crystal  space group  theory  ρ [g cm⁻³]  energy of cohesion [eV atom⁻¹]
rubidium hexafluoroscandate (Rb3ScF6)  R-3  r2SCAN meta-GGA  3.55  4.70